DFT results

When perovskite SrTiO3 containing 1 Sr vacancy and 2 interstitial H per 8 formula units (lowest-energy configuration found, zero stress, space group Pm, pseudocubic axes with a ≤ b ≤ c) is calculated with r2SCAN+rVV10 (remark: this method missed its lab check; the cell is polar, so this may be a frozen ferroelectric's response; omits the quantum motion that keeps real SrTiO3 non-polar), the soft-mode share of the ionic permittivity along c is 0.33.

When a surface Hf atom (bonded to 5 O, and to F of the adsorbate; 1.2 Å below the adsorbate-free surface's top heavy atom) beside reacted MoF6 (split into F5MoO (with O from the slab, on Hf) and F (on Hf)) on hydroxylated monoclinic HfO2(001), with 7.6 bridging OH per nm² (coverage 0.95 per nm²) is calculated with r2SCAN+rVV10 (remark: other products may be lower), the shortest bond length Hf-O is 2.01 Å, the longest bond length Hf-O is 2.21 Å and the bond length Hf-F (to the adsorbate) is 2.06 Å.

We ran PBEsol ΔSCF on r2SCAN+rVV10 geometries on a surface Mo atom (bonded to 10 Mo, and to C of the adsorbate; level with the adsorbate-free surface's top heavy atom; one of 2 alike) beside intact adsorbed RuCp2 on pristine molybdenum (110) substrate (adsorbed at a surface density of 0.89 × 10¹⁴ per cm²) (remark: its lab check passed, but had no case like this; partly dissociated, with a bond stretched by over 18%) and found that its core-level Mo 3d5/2 binding energy (from the Fermi level, calibrated to one measured line) is 227.72 eV and its core-level Mo 3d5/2 binding-energy shift (relative to the substrate's own line) is -0.18 eV.

When the aqueous oxidation of the Si-H bond of Si-H at a corner of a ten-atom cage cut from silicon and capped with H, as on a (111) face (a cluster model of silicon) by H2SO5 (extra explicit H2O: 3, etchant: 1 M and preassociated, oxidation: single-step) is calculated with LC-ωPBE-D3(BJ)/SMD//B3LYP-D4 (remark: this method missed its lab check), the Gibbs energy of the reactant complex relative to the separated reactants (25 °C) is 24.4 kJ/mol, the Gibbs energy of the transition state relative to the separated reactants (Si-O forms, H-O forms, Si-H breaks, O-O breaks and H transfer, 25 °C) is 150.5 kJ/mol and the Gibbs energy of the product complex relative to the separated reactants (25 °C) is -405.1 kJ/mol.

When K on Ir's site in IrSi (Pnma) (rich limits set by the pure elements or spontaneous vacancies, ignoring other compounds) is calculated with optB86b-vdW on r2SCAN geometries (remark: not checked against measurements), the solution energy (Ir-rich, K from bulk K) is 4.91 eV and the solution energy (Si-rich, K from bulk K) is 3.61 eV.

We ran DFT (r2SCAN) on a freestanding 0.71 nm (001) film of Al3Ru2 (I4/mmm, #139) (5 atomic layers, Al termination top and bottom, bulk-truncated d12(Al–Ru) = 1.26 Å, 300 K, I ∥ [010], site-projected within atomic spheres) and found that its share of the ballistic conductance (layer 1 from the top, Al) is 4.0 %, its share of the ballistic conductance (layer 2 from the top, Ru) is 45.0 % and its share of the ballistic conductance (layer 3 from the top, Al) is 2.1 %.

When an O atom (bonded to 3 Ga; 3.99 Å from the defect) at an O vacancy (charge +2; the missing O was bonded to 3 Ga; nearest metals Ga at 2.4 Å, Ga at 2.5 Å, Ga at 2.7 Å, Ga at 3.1 Å and Ga at 3.7 Å) in amorphous Ga2O3 is calculated with DFT (r2SCAN) (remark: not checked against measurements; a learned potential made the glass; includes a lasting rearrangement of the glass; without the cell's charged background, about 0.2 eV higher per unit of positive charge; with the core hole its sign may differ), the initial-state O 1s binding-energy shift (relative to its element's mean in the defect-free film) is 0.07 eV and the initial-state O 1s binding-energy shift (relative to the same atom without the defect) is -0.13 eV.

When a Cl atom (in Cl2HSi; bonded to Si; one of 2 alike) of reacted SiHCl3 (split into Cl2HSi (on As) and Cl (on Ga)) on bare (110) face of GaAs (adsorbed at a surface density of 0.74 × 10¹⁴ per cm²) is calculated with HSE06 ΔSCF on r2SCAN+rVV10 geometries (remark: not checked against measurements; other products may be lower), the core-level Cl 2p3/2 binding-energy shift (relative to Cl bonded to Si in gaseous SiHCl3) is -1.74 eV.

We ran PBEsol + harmonic transition-state theory on rescaled r2SCAN geometries and vibrations on S hopping between interstitial positions in Al3Ni2 (P-3m1, #164) (stable site: S in place of Ni, Ni pushed out, fastest path inside the (001) plane, 1 bar partial pressure of S2, dilute, no compound forming) (remark: not checked against measurements; the lowest interstitial has a host atom off its site, which may take a high barrier to reach; in the undisturbed crystal it would dissolve less, bind to vacancies more strongly and perhaps move faster; one saddle of the network is mostly a move of host atoms, with an assumed prefactor; reaching this path from the most stable site may cost more) and found that its log10 of the permeability in atoms/(m s) (100 °C) is 4.5, its log10 of the permeability in atoms/(m s) (400 °C) is 10.5 and its log10 of the permeability in atoms/(m s) (800 °C) is 13.3.

We ran r2SCAN+rVV10 on 2H-phase WSe2 (P63/mmc) with 6.25% substitution of Cl for Se (dopant density 2.0×10²¹ cm⁻³) (bulk layered host, neutral dopants in periodic supercell geometry, lattice parameters held at undoped r2SCAN+rVV10 values, site sym. 3m) (remark: not checked against measurements) and found that its mean nearest-neighbor distance of Cl is 2.532 Å, its displacement of Cl from the lattice site is 0.06 Å and its mean nearest-neighbor distance of the replaced atom in the undoped host is 2.533 Å.

We ran DD-PBE0 on HSE06 geometries on a defect pair of a Si atom occupying an Al lattice site and a N-site vacancy in wurtzite AlN (P63mc, #186) (charge -1, spin 1/2, about Cs symmetry, nucleus: Al with 3 N at 1.93 to 1.95 Å, 2.71 Å from the atom with the most spin, mean of 2 alike) (remark: the sign means little, as η is near 1) and found that its quadrupole coupling eQVzz/h of ²⁷Al is 5.98 MHz.

When N on O's site next to W on Hf's site in HfZrO4 (Pc) (polar orthorhombic phase, Hf and Zr in alternate (001) planes, charge 0, spin 1/2, on the O site with 2 Hf and 1 Zr at a mean 2.11 Å, about C1 symmetry, nucleus: Hf with 7 O at 2.02 to 2.31 Å, 3.77 Å from the atom with the most spin) is calculated with hybrid DFT (HSE06), the net spin on the atom (in its Voronoi cell) is 0.004 electrons and the net d spin on the atom (in its PAW sphere) is 0.003 electrons.

We ran HSE06 on r2SCAN geometries on Mo migration by the vacancy mechanism in MoC (P-6m2) (self-diffusion) (remark: not checked against measurements; a hybrid on so coarse a k-mesh is unreliable in a metal; activation energies built on it missed their lab check) and found that its migration barrier (in all three dimensions) is 3.12 eV.

When outward diffusion of H at the ferromagnetic Co(0001) surface (the most weakly bound atom of an adsorbed layer of 14.7 H atoms/nm² (7 per cell), with the others left on the surface, from its most stable site 2.15 to 4.3 Å deep to that up to 2.15 Å deep, no tunneling) is calculated with RPBE + harmonic transition-state theory on rescaled rev-vdW-DF2 geometries and vibrations (remark: not checked against measurements), the log10 of the rate constant in s⁻¹ (200 °C) is 6.4, the log10 of the rate constant in s⁻¹ (300 °C) is 7.6 and the log10 of the rate constant in s⁻¹ (400 °C) is 8.4.

When one N2 molecule in Y2O3 in non-crystalline form (at one cell's bottleneck, in a ring of 4 Y and 4 O atoms, centred 1.6 Å from the nearest atom of the undisturbed glass, closest contact N to O 2.19 Å, at the transition state) is calculated with r2SCAN+rVV10 (remark: a learned potential made the glass; bonds of the glass change; the gas is partly an ion, which semilocal DFT favours; a lower path may be missing), the Bader charge of the molecule is -0.34 e, the bond length in the molecule is 1.140 Å, the largest displacement of an atom of the glass is 0.95 Å and the strain energy of the glass is 1.29 eV.

We ran rev-vdW-DF2 on free-standing hexagonal BN monolayer with one N atom replaced by CH2 and found that its most stable charge with Fermi level in mid gap is -1 e.

When a Ga atom (bonded to 4 O; to 5 O without the defect; 2.49 Å from the defect) at an O vacancy (charge +2; the missing O was bonded to 3 Ga; nearest metals Ga at 2.1 Å, Ga at 2.5 Å, Ga at 2.8 Å, Ga at 3.1 Å and Ga at 3.2 Å) in a-In-Ga-O (cation ratio In:Ga = 1:5) is calculated with DFT (r2SCAN) (remark: not checked against measurements; a learned potential made the glass; without the cell's charged background, about 0.2 eV higher per unit of positive charge; with the core hole its sign may differ), the initial-state Ga 1s binding-energy shift (relative to its element's mean in the defect-free film) is 0.05 eV and the initial-state Ga 1s binding-energy shift (relative to the same atom without the defect) is 0.08 eV.

When a surface Ti atom (bonded to 5 N, and to F of the adsorbate; 0.1 Å below the adsorbate-free surface's top heavy atom; one of 2 alike) beside intact adsorbed SiF2 on bare TiN(100) (coverage 0.86 per nm²) is calculated with r2SCAN ΔSCF on r2SCAN+rVV10 geometries (remark: its lab check passed, but had no case like this; its calibration, in a metal, may not carry over), the core-level Ti 2p3/2 binding energy (from the Fermi level, calibrated to one measured line) is 454.88 eV.

We ran HSE06 on r2SCAN geometries on an O atom (bonded to 3 In and 1 Zn at 2.11 to 2.18 Å) in a-InGaZnO (In:Ga:Zn = 3:1:1) (quenched sample no. 8, free of defects) (remark: such values missed their lab check; a learned potential made the glass) and found that its quadrupole coupling C_Q of ¹⁷O is 1.63 MHz.

When 3-atom Re nucleus on an Al(111) substrate (best structure from the search, no reaction with the substrate) is calculated with r2SCAN+rVV10 (remark: this method missed its lab check; rests on an intact structure that is metastable against reacting with the surface), the binding energy per atom against isolated adatoms (positive if bound) is 1.27 eV, the energy to detach one atom as an isolated adatom is 1.92 eV, the energy per atom relative to the bulk metal is 2.57 eV and the binding energy per atom against free atoms (positive if bound) is 5.39 eV.

When a C atom (bonded to 2 C and N) of intact adsorbed aniline on a-Si3N4 whose surface holds 4.3 F and 4.3 NH per nm² (adsorbed at a surface density of 0.86 × 10¹⁴ per cm²) is calculated with PBEsol ΔSCF on r2SCAN+rVV10 geometries (remark: its lab check passed, but had no case like this; one small patch, and a learned potential made the glass; the surface is metastable, as it has a lower form), the core-level C 1s binding energy (from the vacuum level of the adsorbate-free surface, calibrated to one measured line) is 291.27 eV.

When the gas-phase ligand exchange NiH(tmeda)Cl + BH3 → NiH2(tmeda) + BH2Cl (tmeda: tetramethylethylenediamine) is calculated with ωB97X-D3(BJ), the Ni-H distance (new bond in the first product) is 1.46 Å, the Ni-H Mayer bond order (new bond in the first product) is 0.97 and the Hirshfeld charge on the Ni in the first product is -0.15 e.

When the reaction Co(acac)2* → Co(CH3C(O)CC(CH3)O)(acac)* + H* on Co/Si-terminated CoSi2(110) (acac: acetylacetonate) is calculated with r2SCAN+rVV10//rev-vdW-DF2 (remark: the same calculation in rev-vdW-DF2 missed its lab check; may be bound too weakly, as this method favours another spin), the activation barrier from the adsorbed reactant is 1.43 eV and the energy of the transition state relative to the gas-phase reactant is -1.80 eV.

We ran RPBE on C diffusion along the coincidence interface of Rh(111) with bcc Ta(110) (6:5 coincidence cell, rotation angle 19.5°, Ta strained by -0.4% and -2.4%) (remark: the same calculation in r2SCAN missed its lab check; an idealized interface; metastable, as the host can rebuild around the defect; the defect probably lies lower away from the interface) and found that its segregation energy from its most stable site in bulk Rh (negative if bound) is -0.86 eV.